Computed values

| crystal | space group | case | method | strain energy E$_s$ [meV/atom] | average in-plane stress (tensile positive) [GPa] |
|---|---|---|---|---|---|
| γ-CuBr | F-43m | +2% biaxial strain in the (111) plane | PET-MAD-S 1.6 (machine-learned potential) | 4.381 | 1.518 |
| InGaAsSb | No. 25 | (100)-plane biaxial strain: +1.2% | DFT-PBEsol | 2.765 | 1.289 |